{"compound": "Al4 N1 P3", "space_group": "P-43m", "method": "HSE06 hybrid DFT", "computed E_g (direct) [eV]": 1.398}
{"compound": "Cr1 N1", "space_group": "I4/mmm", "method": "MS2", "computed E_g [eV]": 0.00}
{"compound": "Hf1 Si4 Ti3", "space_group": "Pmmm", "system": "+4.5% biaxial strain in the (010) plane", "method": "DFT (PBE)", "cell parameter a [Å]": 3.863, "length of lattice vector b [Å]": 4.053, "unit-cell edge length c [Å]": 7.988, "mass density [g/cm^3]": 5.768, "average nearest-neighbour interatomic distance [Å]": 2.755, "shortest Ti–neighbor distance in the first coordination shell [Å]": 2.738}
{"compound": "Hf1 O6 Pb2 Ti1", "space_group": "Amm2", "method": "optB86b-vdW", "remark": "doubtful: it includes the strain energy of another functional's geometry", "enthalpy of formation [eV per atom]": -2.68}
{"compound": "Hf2 O8 Si1 Sn1", "space_group": "I-4m2", "system": "-2.4% uniaxial strain along [110]", "method": "DFT (PBEsol)", "computed E_g [eV]": 3.27}
{"compound": "Al1 B2 N4 Sc1", "space_group": "Pm", "method": "PET-OMat-S (machine-learned potential)", "Hill shear modulus [GPa]": 58.04, "VRH Young's modulus [GPa]": 156.2, "Poisson's ratio from the Hill-averaged bulk and shear moduli": 0.346, "v_L (polycrystal) [km/s]": 8.806, "isotropic aggregate V_S [km/s]": 4.273, "Debye temperature derived from elastic moduli [K]": 668.7}
{"compound": "Hf2 O8 Ti1 Zr1", "space_group": "I-42m", "system": "-2% uniaxial strain along [110]", "method": "DFT (PBEsol)", "directionally averaged hole effective mass (harmonic mean) [m0]": 1.588, "strain-induced change in total energy [meV atom⁻¹]": -0.344, "stress along the uniaxial loading direction (positive for tension) [GPa]": -0.044}
{"compound": "Ge2 O6 Ti1 Zr1", "space_group": "I4mm", "method": "DFT (PBEsol)", "directionally averaged hole effective mass (harmonic mean) [m0]": 0.642}